Calculated properties

formula & system & theory & remark & ΔE_mix vs. isostructural 2D Cr2Cl3Br3 and 2D Cr2I3Br3 [meV atom⁻¹] \\
\hline
Br3 Cl1 Cr2 I2 & freestanding sheet & PBE & doubtful: the cell and its end members may not have kept one structure & 0.232 \\